Computed values

| compound | symmetry | system | theory | result |
|---|---|---|---|---|
| TaVS5 | Pm | at 2.5 GPa | PBEsol | electronic density of states near the Fermi level (within about 0.2 eV) 0.452 states/eV per atom |
| monoclinic Hf3PtSi4 | Pm, monoclinic | - | PBEsol | mean Hf-site bond distance (CN = 7) 2.746 Å |